Simulation summary

Calculations on Na<sub>3</sub>SbO<sub>3</sub> (I-43m, no. 217) with HSE06@PBE yield a computed width of the largest electronic gap close to E<sub>F</sub> of 4.069 eV and a computed E<sub>LUMO</sub> − E<sub>HOMO</sub> of 4.069 eV.
Calculations on Cu at the Zn position (next to 4 Se) in MgZn<sub>3</sub>S<sub>2</sub>Se<sub>2</sub> (P3m1, no. 156) (substitution level 1/12) with HSE06+D3(BJ) (remark: doubtful: a missing or small moment may come from starting with too little spin, or none) yield a computed width of the largest electronic gap close to E<sub>F</sub> of 2.217 eV, a computed E<sub>LUMO</sub> − E<sub>HOMO</sub> of 0.000 eV, a net μ<sub>spin</sub> per cell of 0.000 μ_B and a largest local spin magnetic moment μ<sub>spin</sub> of 0.000 μ_B.
Calculations on rutile SnO<sub>2</sub> (P4<sub>2</sub>/mnm, no. 136) ((001) biaxial strain, ε<sub>∥</sub> = +3%) with HSE06@PBE yield a computed width of the largest electronic gap close to E<sub>F</sub> of 2.212 eV and a computed E<sub>LUMO</sub> − E<sub>HOMO</sub> of 2.212 eV. Measurements on unstrained SnO2 (rutile, P42/mnm) find a band gap of 3.7 eV.
Calculations on a neutral S-on-Se antisite in Cd4S3Se (P3m1) (32-atom cell) with PBE0@PBE yield a computed width of the largest electronic gap close to E<sub>F</sub> of 2.499 eV and a computed E<sub>LUMO</sub> − E<sub>HOMO</sub> of 2.499 eV.